cyclo[C(CH₃)CHCCHCH]* → cyclo[C(CH₂)CHCCHCH]* + H* step on D0₂₃-ZrAl₃(110) (Al termination); harmonic transition-state theory on rev-vdW-DF2 (remark: this method missed its lab check on barriers); log10 of the forward rate constant in s⁻¹ (200 °C) 1.3; log10 of the forward rate constant in s⁻¹ (300 °C) 3.1; log10 of the forward rate constant in s⁻¹ (400 °C) 4.5; log10 of the backward rate constant in s⁻¹ (300 °C, per site at unit coverages) 5.3
a single Ir adatom on V(110); transition-state theory on RPBE with PBEsol's prefactor (remark: the same calculation in r2SCAN+rVV10 missed its lab check on barriers; the slab's magnetism may be an artefact); rate per path of hopping in the easiest direction (25 °C) 13000 s⁻¹; rate per path of hopping in the easiest direction (100 °C) 540000 s⁻¹; rate per path of hopping in the easiest direction (250 °C) 3.7e+07 s⁻¹; rate per path of hopping in the easiest direction (400 °C) 3.9e+08 s⁻¹
α-cristobalite SiO₂(101) with a single-silanol density of 4.9 nm⁻², loss peak (mostly the Si-O stretch of O bonded to Hf and Si) in the infrared difference spectrum (after less before, reacting groups only, field normal to the surface, 20 cm-1 line width) of the step O-Hf(NEtMe)(OH)2* + H2O → O-Hf(OH)3* + HNEtMe (earlier: Hf(NEtMe)4 binds at O-H and loses NEtMe as HNEtMe, then H2O replaces the grafted group's NEtMe with OH, releasing HNEtMe (twice)), in-plane cell area of 1.6 nm²; r²SCAN+rVV10 (remark: such values missed their lab check in r2SCAN+rVV10; the product may have lower forms); harmonic wavenumber 1063 cm-1
hexagonal germania, pair made of Si on the Ge site and Si on the Ge site, charge 0, C1 symmetry, atom: one of the defect's two Si, with 4 O as neighbours; r2SCAN; on-site force constant (stiffest axis, with all other atoms held) 48.2 eV/Å²; on-site force constant (middle axis, with all other atoms held) 45.0 eV/Å²; on-site force constant (softest axis, with all other atoms held) 43.0 eV/Å²
ordered Mg₀.₁₂₅Zn₀.₈₇₅Se [F-43m], interstitial N atom, alloy with ordered site occupancies; HSE06 (remark: a lower state may be missing; this method missed its lab check on levels); zero phonon line (hole capture at charge -1) 1.68 eV; relaxation energy (hole capture at charge -1) 0.82 eV; mean phonon energy (hole capture at charge -1) 30 meV; classical barrier to nonradiative capture (hole capture at charge -1) 0.23 eV; emission peak if radiative (hole capture at charge -1) 0.86 eV; emission width at 300 K (hole capture at charge -1) 0.51 eV
rutile tin dioxide, pair made of Zn on the Sn site and N on the O site, charge 0, spin 1/2, about C1 symmetry, nucleus: Sn with 5 O at 2.03 to 2.08 Å and 1 N at 2.17 Å, 2.17 Å from the atom with the most spin; DD-PBE0 on HSE06 geometries (remark: the isotropic part lacks core polarization); isotropic ¹¹⁹Sn hyperfine coupling a 257 MHz; axial ¹¹⁹Sn hyperfine coupling b (A∥ = a + 2b) 7.21 MHz
Si(100)-(2×1), with one H on each dimer atom, reaction Si-H* + WCl5 → Si-WCl4* + HCl (ligand exchange on a hydrogen-ended surface), 1.18 nm² cell; HSE06-D3(BJ)//r²SCAN+rVV10 (remark: not checked against measurements); adsorption energy before reaction (negative if bound) -1.06 eV; reaction energy (from the separated reactants to the separated products) -0.51 eV; reaction energy (from the separated reactants to the adsorbed products, before desorption) -0.50 eV; desorption energy of the gaseous product -0.01 eV
Mo Σ7 (321)[-111] symmetric tilt GB (bcc) containing Sb, 0.93 nm² per solute atom; r2SCAN (remark: only its sign was checked against measurements); Rice-Wang change in the work of separation per solute atom (negative if embrittling) (solute left where the cleavage finds it) -1.47 eV; change in the work of separation per area (solute left where the cleavage finds it) -0.25 J/m²
hydroxylated m-HfO₂(-111), OH_t = 2.3 nm⁻² and OH_br = 2.3 nm⁻² (t = terminal, br = bridging), reaction Cr(CO)6 → Cr(CO)5* + CO (neutral ligand's displacement), A = 1.31 nm² per surface cell; RPBE//r²SCAN+rVV10 (remark: not checked against measurements); reaction energy (from the separated reactants to the separated products) 1.44 eV; reaction energy (from the separated reactants to the adsorbed products, before desorption) 1.34 eV; desorption energy of the gaseous product 0.10 eV
alpha-aluminum oxide, pair made of Y on the Al site and Y on the Al site, charge -1, spin 1/2, about C1 symmetry, nucleus: O with 3 Al at 1.79 to 1.97 Å and 1 Y at 2.11 Å, 3.25 Å from the atom with the most spin; PBEsol on HSE06 geometries; isotropic ¹⁷O hyperfine coupling a -66.8 MHz; axial ¹⁷O hyperfine coupling b (A∥ = a + 2b) -6.67 MHz; net spin on the atom (in its Voronoi cell) 0.094 electrons
molybdenum phosphide [P-6m2], interstitial Na atom; optB86b-vdW on r²SCAN geometries (remark: not checked against measurements); solution energy (against bulk Na) 7.40 eV
Zn-substituted γ-InSe (R3m, 2% Zn on the In site, 3.4×10²⁰ cm⁻³), layered bulk, q = 0 dopants in a periodic supercell, site adjacent to 3 Se and 1 In on the −z side of its layer, cell fixed at the host r2SCAN+rVV10 lattice, dopant site 3m, spin-orbit coupling not included; LAK on r²SCAN+rVV10 geometries (remark: not checked against measurements; another form is close in energy, and other methods may prefer it); dopant scattering potential for holes (rms matrix element times cell volume, between states 0.62 Å⁻¹ apart and 0.27 eV from the band edge) 160 eV Å³
beta-Ga₂O₃ (010) (clean surface), C atom (bonded to H and 2 O, and to O of the surface) of intact adsorbed HCOOH, areal coverage of 0.73 per square nanometer; r²SCAN ΔSCF on r²SCAN+rVV10 geometries (remark: its lab check passed, but had no case like this; the surface is metastable, as it has a lower form; at best metastable, as a reacted form is lower; a bond of the surface opens); core-level C 1s binding energy (from the vacuum level of the adsorbate-free surface, calibrated to one measured line) 294.78 eV
(10-10) LaCl₃ surface, ligand transfer Cl* + Al(CH3)3 → CH3* + AlCl(CH3)2, which hands CH3 to a top La atom (originally bonded to 8 Cl), surface area of 1.96 nm² per cell; ωB97M-V//r²SCAN+rVV10 (remark: r2SCAN+rVV10 missed its lab check on barriers; a lower path may exist); activation barrier (from the adsorbed state) 1.52 eV; transition-state energy (relative to the separated reactants) 0.48 eV; reverse barrier (from the adsorbed products) 0.04 eV; overall barrier (largest rise from any state to a later one, desorption included) 2.09 eV
4H-silicon carbide, pair made of an interstitial F atom and B on the Si site, 4H polytype, charge -1, spin 1/2, on the quasi-cubic site of Si, about C1 symmetry, nucleus: Si with 4 C at 1.83 to 1.89 Å, 4.29 Å from the atom with the most spin; HSE06 (remark: this charge is never the stable one; the isotropic part lacks core polarization); principal ²⁹Si hyperfine value (smallest in size) -25.5 MHz; principal ²⁹Si hyperfine value (middle in size) -25.7 MHz; principal ²⁹Si hyperfine value (largest in size) -34.8 MHz
tantalum nitride [P-62m], migration of the Cr interstitial; PBEsol on r²SCAN geometries (remark: not checked against measurements; a lower path may be missing); migration barrier (along [001]) 1.13 eV; migration barrier (in all three dimensions) 1.44 eV
O_i near Al₂O₃/Ga-terminated GaAs(001), 1.0 Å into the amorphous Al2O3 from interface 2, the lower cation-terminated (001) face of GaAs against Al2O3, bonded to 1 Al + 2 Ga at charge +2, bonded to 1 Al + 2 Ga at charge -2; HSE06 (remark: one site in one model; the defect moves or rebonds away from this site); net spin moment (charge state 0) 0.00 μB; length of the O atom's shortest bond, to Al (charge state 0) 1.803 Å; intrinsic atomic orbital (IAO) charge of the O atom (charge state 0) -0.79 e
CH₃CHCH₂ adsorbate on the silicon-terminated (111) face of CoSi₂ already covered by 16.1 additional silicon atoms per square nanometer, in-plane cell area 1.12 nm²; optB88-vdW//rev-vdW-DF2 (remark: the same calculation in rev-vdW-DF2 missed its lab check on clean surfaces); adsorption energy (negative if bound) -1.25 eV; change in adsorption energy from the clean surface (positive if weaker) -0.72 eV
Ge(111), with one H on each top Ge atom, etch step (*Ge)SiBr3 + Br(g) → *Ge• + SiBr4(g) (Br• breaking the last Si-Ge back bond, from the Si side), 1.25 nm² cell; r²SCAN+rVV10 (remark: not checked against measurements; without the halogen atom's spin-orbit coupling); reaction energy (from the separated reactants to the separated products, at the best site found) -1.05 eV
platinum dialuminide [Fm-3m], vacancy-assisted Hf migration, Al-site substitutional–vacancy pair, vacancy also on the Al site; optB86b-vdW on r²SCAN geometries (remark: the same calculation in r2SCAN missed its lab check); activation energy of diffusion at a fixed vacancy concentration 0.80 eV
the reaction AlH(iPr-amd)* → Al(iPr-amd)* + H* on Al-terminated Ni2Al3(10-11), iPr-amd: N,N'-diisopropylacetamidinate; r²SCAN+rVV10//rev-vdW-DF2 (remark: this method puts whole depositions too far uphill); reaction energy (each species adsorbed separately) 0.40 eV
rearranged form of bare C54-TiSi₂(001), after adsorbing 7.7 F per nm², surface area of 1.57 nm² per cell; r²SCAN+rVV10 (remark: a rebuilt layer, which a real surface needn't reach; from a provisional projection); mean ICOHP of the intact back bonds to Si, Ti before the modification (surface Ti bonded to 1 F of the added atoms) -1.80 eV; mean ICOHP of the intact back bonds to Si, Ti after the modification (surface Ti bonded to 1 F of the added atoms) -1.67 eV
amorphous In-Ga-Zn oxide (In:Ga:Zn = 3:2:1), In atom (bonded to 6 O at 2.16 to 2.29 Å), defect-free, quenched sample 3; LAK on r²SCAN geometries (remark: such values missed their lab check, which had only other elements; a learned potential made the glass); quadrupole coupling C_Q of ¹¹⁵In -159 MHz
Mo_i in amorphous Al₂SiO₅, net charge 0, mean of the cells; DD-PBE0 on r²SCAN geometries (remark: not checked against measurements; a learned potential made the glass; an electronic state is unsure; may be too low, as a lower state was found; a lower path may be missing); barrier to migrate 10 Å from its lowest site 2.08 eV
AlH(CH₃)₂* → AlH(CH₃)* + CH₃* on the Al/Cu-terminated θ-CuAl₂(101) surface; RPBE//rev-vdW-DF2 (remark: it probably has a faster way to split); activation barrier from the adsorbed reactant 0.36 eV; energy of the transition state relative to the gas-phase reactant -0.40 eV
Hf_1 on Pd(111); PBEsol (remark: the same calculation in r2SCAN+rVV10 missed its lab check on metal adatoms); adsorption energy from the free atom (negative if bound) -8.259 eV
a shorted capacitor of wurtzite Al0.67Sc0.33N (0001) between Ru(0001) electrodes, 8 cation planes thick, ordered alloy with zigzag chains of the rarer cation, hcp Ru strained to fit the film, abrupt single-domain model, polarized from bottom to top, with one N moved from the film's outermost layer into the electrode at the bottom interface, one per 83 Å², neutral cell; RPBE on r²SCAN+rVV10 geometries (remark: not checked against measurements); energy to move that N into the electrode 3.12 eV
amorphous Ga-Zn oxide (Ga:Zn = 1:1), O atom (bonded to 1 Ga and 2 Zn; 2.79 Å from the defect) at an O vacancy holding one H (charge -1; as H on metal; the missing O was bonded to 2 Ga and 2 Zn; nearest metals Ga at 1.7 Å, Zn at 2.1 Å, Ga at 2.3 Å, Zn at 2.4 Å and Zn at 2.8 Å); r2SCAN (remark: not checked against measurements; a learned potential made the glass; it may ionize in a larger cell; metals trap two of the electrons; without the cell's charged background, about 0.2 eV higher per unit of positive charge; with the core hole its sign may differ); initial-state O 1s binding-energy shift (relative to its element's mean in the defect-free film) -0.37 eV; initial-state O 1s binding-energy shift (relative to the same atom without the defect) 0.11 eV
w-aluminum nitride, interstitial Co atom, 1 × 10^20 defects per cm^3, each with charge +1 and 2 unpaired electrons, no phonon scattering by free carriers; PBEsol (partly with r²SCAN force constants) + T-matrix and Boltzmann transport (remark: the same calculation in r2SCAN missed its lab check on dopants that give free carriers; the defect's scattering is probably a little low; leaves out scattering by the defect's spin or reorientation); lattice thermal conductivity at 300 K (perpendicular to c) 141 W/(m K); lattice thermal conductivity at 300 K (along c) 133 W/(m K)
Hf_Al near the a-HfO₂/a-Al₂O₃ interface, 1.1 Å into the amorphous Al2O3 from interface 1, at a site bonded to 5 O, Fermi level at the VBM of amorphous HfO2, against hcp Hf and fcc Al; r2SCAN (remark: one site in one model; not converged with the cell's size; not checked against measurements); formation energy (charge -1) 4.52 eV
reactant complex (RC) of the oxidative addition RhCl₃(g) + SiHCl₃(g) → RhH(SiCl₃)Cl₃(g), S = 0; ωB97X-D3(BJ); Si-H distance (bond that the reaction breaks) 1.46 Å; Si-H Mayer bond order (bond that the reaction breaks) 0.95; Rh-Si distance (bond that the reaction forms) 3.08 Å; Rh-Si Mayer bond order (bond that the reaction forms) 0.05; Rh-H distance (bond that the reaction forms) 3.75 Å; Rh-H Mayer bond order (bond that the reaction forms) 0.00
polar orthorhombic (Pca21) ZrO₂ with Nd on 6.25% of the cation sites and compensating vacancies on 1.56% of the O sites, (001)-oriented film, ε = -2% (biaxial), one Zr₃₀Nd₂O₆₃ special quasirandom structure, monodomain, x1 along the long cell axis, x3 along P referenced to fluorite; r²SCAN+rVV10; clamped-ion piezoelectric constant e33 0.64 C/m²; internal-strain part of the piezoelectric constant e33 -1.91 C/m²; clamped-ion elastic constant C33 427 GPa